Formula  Case  Method  Remark  Result
aqueous-phase rupture of the Ge–Si linkage in GeH(SiH$_3$)(OH)-SiH$_3$, a cluster mimicking SiGe, by OH⁻ in the presence of N(CH$_3$)$_4$⁺  associative alternative to the most favorable pathway found, 1 M etchant as a preformed complex, 3 added explicit waters  ωB97M-V/C-PCM//B3LYP-D4  this method missed its lab check; the vibrations don't confirm a saddle; ωB97M-V's barriers for Ge and SiGe are far above those from measured etch rates  Gibbs free energy barrier at 25 °C (largest rise from the reactants or any preceding minimum) 78.6 kJ mol⁻¹
hafnium oxide HfO$_2$  recoiling Hf atom, monoclinic baddeleyite, a < b < c, β = 99°, bonded to 7 O, 192-atom supercell at 0 K, recoil along [-1 0.71 -0.52], 22° from pointing at a bonded neighbour, impact parameter 0.8 Å to the O atom 4.9 Å ahead  r2SCAN molecular dynamics  not checked against measurements  stored defect energy after relaxation (32.6 eV PKA) 4.94 eV; stored defect energy after relaxation (35.7 eV PKA) 4.94 eV
aqueous cleavage of the Si-O bond of Si(OH)2-O in the ring Si(OH)2O(Si(OH)2O)2 (a cluster model of strained SiO2) by water (helped by H3PO4)  1 M etchant, 3 more waters treated explicitly, associative channel  PBE0-D3(BJ)/SMD//B3LYP-D4  this method missed its lab check  log₁₀(k$_{TST}$/s⁻¹) per bond (25 °C, [etchant] = 1 M) 0.5
surface reaction CH$_4$_ad → CH$_3$_ad + H_ad on Si-terminated NbSi$_2$(10$\bar{1}$2) in the presence of 3.9 coadsorbed Cl per nm²  1.53 nm² of surface per periodic cell  harmonic transition-state theory on RPBE//rev-vdW-DF2  -  log10 of the forward rate constant in s⁻¹ at 200 °C -5.9; log10 of the forward rate constant in s⁻¹ at 300 °C -3.2; log10 of the forward rate constant in s⁻¹ at 400 °C -1.2; base-10 logarithm of the per-site reverse rate constant in s⁻¹ at 300 °C and unit coverages -1.4; log10 of the probability of reaction per impinging gas molecule at 300 °C, provided the layer does not block it -16.5